Simulation summary

At the DFT-r2SCAN level, the MnP-type NiSi (011) twin boundary with Ni in place of Si (1.51 solute atoms/nm²) (remark: the solute's site lies off the boundary plane) shows a min. Ni-Si interatomic distance, d_min of 2.34 angstrom, a nearest-neighbour Ni–Ni spacing (minimum) of 2.34 angstrom, a Bader charge of the Ni solute of -0.15 e and a GB expansion along the plane normal, referenced to the clean GB of -0.07 angstrom.